Simulation summary

crystal & space group & method & remark & heat of formation [eV/atom] \\
\hline
Eu₄PdSn intermetallic & F-43m, #216 & PBE+U & - & -0.47 \\
magnesium tin nitride MgSnN₂ & P3m1, #156 & r2SCAN & - & -0.37 \\
tin germanide SnGe & P6₃/mmc, #194 & r2SCAN & doubtful: it includes the strain energy of another functional's geometry & 0.30 \\
GeBiGaTe₄ & I-4m2, #119 & WC & - & -0.03 \\
SnGeO2 & Pmn21 & LDA & doubtful: it includes the strain energy of another functional's geometry & -1.37 \\
indium gallium aluminum nitride InGa₂Al₃N₆ & Cm, #8 & PBEsol & doubtful: it includes the strain energy of another functional's geometry & -0.86 \\
lithium lead rhenium oxide LiPb₂ReO₆ & Fm-3m, #225 & SevenNet-l3i5 (machine-learned potential) & - & -1.46 \\
VNbCN & P-6m2 & PET-MAD-S 1.6 (machine-learned potential) & - & -0.81 \\
calcium titanium zirconium oxide Ca₂TiZrO₆ & P4/mmm, #123 & PBEsol & - & -3.17 \\
Ga₃N₂As & P3m1, #156 & PBEsol & - & -0.22 \\
cubic perovskite PbSnO₃ & Pm-3m, #221 & SevenNet-0 (machine-learned potential) & - & -1.40 \\
gold iron oxide AuFeO₂ & C2/m, #12 & PBEsol & - & -0.80 \\